First-principles data

Ba4 Bi1 Se2 [I41/amd, #141], neutral Bi vacancy (VBi), supercell of 28 atoms | DFT-r2SCAN | average outward displacement of the defect's nearest neighbors: 0.012 Å | largest displacement of a host atom: 0.092 Å